Computed values

PBEsol gives a (010) slab of HfTi<sub>2</sub>CrC<sub>4</sub> (C2/m) (4.6 Å film) a magnetization M of 0.00 μB/atom.
HSE06 gives MnFe<sub>5</sub>Co<sub>2</sub> (Cmm2) a magnetization M of 2.65 μB/atom.
r2SCAN predicts that MgCuHfO4 (Imma) has a magnetization M of 0.14 μB/atom.
r2SCAN gives HfFeNi<sub>4</sub> (R3m) a magnetization M of 0.71 μB/atom.
LDA predicts that a (110) slab of full-Heusler MnCo<sub>2</sub>Al (9.9 Å film) has a magnetization M of 1.00 μB/atom.
HSE06 gives Th<sub>3</sub>NpO<sub>4</sub>Se<sub>4</sub> (I4mm) a magnetization M of 0.25 μB/atom.
r2SCAN predicts that the (0001) surface of CoNi2 (P-3m1) (12.0 Å film) has a magnetization M of 1.12 μB/atom.
HSE06 gives a (0001) slab of CrPt<sub>3</sub> (P6<sub>3</sub>/mmc) (11.2 Å film) (remark: doubtful: the cells may be in different spin or electronic states, so their differences needn't come from the stated change) a magnetization M of 0.85 μB/atom.
PBEsol predicts that a (110) film of MnAu2Zn (about 9 Å thick, with Pt for the outermost Au) has a magnetization M of 1.06 μB/atom.
HISS predicts that the (010) surface of Fe4Co3PtNi2 (Amm2) (3.6 Å film) has a magnetization M of 2.08 μB/atom.
r2SCAN predicts that a (110) slab of Sc<sub>2</sub>FeIn (P4/mmm) (6.7 Å film) has a magnetization M of 0.30 μB/atom.
PBEsol gives CoSi (Pnma) a magnetization M of 0.07 μB/atom.